Formula, Symmetry, Case, observed, Functional, Remark, Result
Cs1 Lu7 S11, "Cmce, orthorhombic", -, -, vdW-DF-cx, -, calculated band gap 1.71 eV
BiCu₃O₂(SeO₃)₂Cl francisite, -, lattice parameters and atomic positions from r2SCAN+rVV10, -, "r2SCAN+rVV10 with independent particles and HSE06's gap, where absorption reaches 1 per μm", "by direct transitions alone, 0.25 eV above the indirect gap", calculated optical gap 3.52 eV
SrGa2O4, P21/c, -, SrGa2O4 (phase not stated): optical gap 4.7 eV (optical absorption), BLYP, -, calculated band gap 2.99 eV
Na2CdSnS4, C2, on the r2SCAN+rVV10 structure, -, evGW0, -, calculated least direct gap 3.82 eV
Cu6 La4 Mn1 S10, "P1̄, triclinic", -, -, revTPSS, -, net moment 0.24 μB/atom
chalcopyrite CdSiAs₂, -, -, "band gap 1.6 eV (chalcopyrite, 298 K)", r2SCAN0, -, calculated band gap 2.44 eV
S11 Ta2 Tl4, "P1̄, triclinic", -, -, HSE06, -, lattice constant a 8.235 Å; lattice constant b 9.200 Å; lattice constant c 13.377 Å; cell angle α 72.09 degrees; cell angle β 88.92 degrees; cell angle γ 84.48 degrees
tarapacaite (K₂CrO₄), -, structure from r2SCAN relaxation, -, diffusion Monte Carlo, -, cohesive energy 4.17 eV per atom